Within HISS, Al3 Pt2 U1 (P6/mmm, hexagonal) (remark: not the ground state; doubtful) is found to have a wavenumber of the lowest-lying optical phonon at the Brillouin zone centre (negative if imaginary) of 75.68 cm⁻¹.